| Compound | Symmetry | Case | Functional | Remark | Result |
|---|---|---|---|---|---|
| Cd3Zn5S4Se4 | P3m1 | - | DFT (LDA) | - | hole mass (harmonic mean over directions) 0.331 m_e |
| Ga3Al2P4As | R3m | - | AM05 | - | hole mass (harmonic mean over directions) 0.243 m_e |
| C18H12P4 | P-1 | at 1 GPa | HLE17 | - | hole mass (harmonic mean over directions) 1.444 m_e |
| C4Cl6 | C2/m | - | DFT (r2SCAN) | - | hole mass (harmonic mean over directions) 2.196 m_e |
| C6H6Br2As2O | P-1 | - | r²SCAN+D3(BJ) | doubtful | hole mass (harmonic mean over directions) 3.372 m_e |
| NaS | Cmce | +2.25% shear strain between [100] and [010] | vdW-DF-cx | - | hole mass (harmonic mean over directions) 1.538 m_e |
| Si3H12AlN | R3m | - | mBJ | doubtful | hole mass (harmonic mean over directions) 4.081 m_e |
| RbGaP | C2/m | - | DFT (r2SCAN) | - | hole mass (harmonic mean over directions) 0.428 m_e; shear modulus (Hill average) 20.80 GPa; Young's modulus (Hill average) 50.84 GPa; Poisson's ratio (Hill average) 0.222; longitudinal speed of sound in a polycrystal 3.800 km/s |
| Pb2ScBiSn2O9 | Cmmm | - | MS2 | doubtful | hole mass (harmonic mean over directions) 1.459 m_e |
| LaCuO3 | Ama2 | - | DFT-PBEsol | - | hole mass (harmonic mean over directions) 2.990 m_e |
| CdClI | C2/m | - | r²SCAN+D3(BJ) | - | hole mass (harmonic mean over directions) 0.877 m_e; shear modulus (Hill average) 7.60 GPa; Young's modulus (Hill average) 20.24 GPa; Poisson's ratio (Hill average) 0.331 |
| PbHg2BeTe4 | R3m | - | DFT (r2SCAN) | - | hole mass (harmonic mean over directions) 0.240 m_e |